At the PET-OMat-S (machine-learned potential) level, the (11-20) surface of Al2AsSb [R3m] (10.5 Å film) shows a surface energy of 0.55 J/m2. At the PBE level, the (100) surface of Ru$_2$GeSi [P2$_1$] (9.5 Å thin film) (remark: doubtful: it includes the strain energy of another functional's geometry) shows a surface energy of 1.77 J/m2. At the PBEsol level, the (11-20) facet of Mg3SSeTe [No. 156] (6.4 Å film) (remark: doubtful: it includes the strain energy of another functional's geometry) shows a surface energy of 0.50 J/m2. According to PET-MAD-S 1.6 (machine-learned potential), the (11-20) surface of CaCuP [P6$_3$/mmc] (6.0 Å thin film) has a surface energy of 1.31 J/m2.